Computed values

Si (Fd$\bar{3}$m), interstitial Mo at the perfect screw dislocation, Burgers vector 1/2⟨110⟩, line along ⟨110⟩, core structure: glide set, reconstructed with a double period, one defect per 15.4 Å of line; r2SCAN; distance between molybdenum and its closest atom in the bulk, charge 0: 2.44 Å; Löwdin charge of Mo in the bulk, charge state 0: 0.10 e; ΔV$_{rel}$ (bulk, q = 0): 3.0 Å3
Nb (Im$\bar{3}$m), Mo on Nb's site at the 1/2⟨111⟩ screw dislocation, Burgers vector 1/2⟨111⟩, line along ⟨111⟩, one defect per 8.5 Å of line; PBEsol; nearest-neighbor distance of Mo at the dislocation core: 2.69 Å; Löwdin charge on Mo at the dislocation core: 0.09 e; distance of the lowest-energy site from the dislocation core centre: 8.9 Å; percentage excess in Voronoi volume at its preferred site in the pristine core: -0.6 %
single interstitial Mo atom in a-Y$_{2}$Si$_{2}$O$_{7}$, charge +2, mean over cells' lowest sites; r2SCAN (remark: this method missed its lab check; a learned potential made the glass); separation of the molybdenum atom from its closest neighbor: 2.05 Å
SiC (P6$_{3}$mc), Mo on Si's site at the C core of the basal 90° Shockley partial, 4H polytype, Burgers vector 1/3⟨1-100⟩, line along ⟨11-20⟩, glide plane (0001), core structure: glide set, with the single-period reconstruction, one defect per 12.3 Å of line; r2SCAN; shortest interatomic distance to Mo at the core in charge state 0: 1.82 Å; Löwdin charge on Mo at the dislocation core in charge state 0: 1.05 e; distance of the lowest-energy site from the dislocation core centre, charge state 0: 1.3 Å; excess Voronoi volume of its most stable site in the clean dislocation core, for charge state 0: 2.7 %